formula, system, functional, remark, O K-edge XAS onset shift vs. the same atom in the defect-free structure [eV], O K-edge absorption centroid shift relative to the same atom without the defect [eV]
amorphous InGaZnO4 (a-InGaZnO4), "O atom (of a hydroxyl; neighbours Ga at 1.86 Å (which has 4 O), Zn at 2.04 Å (4 O), Zn at 2.48 Å (5 O); H at 0.985 Å; 0.99 Å from the defect) at interstitial H (charge +1; as a hydroxyl; nearest metals Zn at 2.3 Å, Ga at 2.5 Å, Zn at 2.6 Å, Ga at 2.7 Å and Zn at 3.4 Å)", LAK with a full core hole on r2SCAN geometries, such values missed their lab check; a learned potential made the glass, 2.08, 0.88